diffusion of the pair of substitutional Cl and a vacancy on Al sites along the Σ5 (310)[001] symmetric tilt grain boundary in CsCl-type NiAl
functional: DFT-PBEsol
remark: not checked against measurements
segregation energy from the same defect in bulk NiAl (negative if bound): -2.32 eV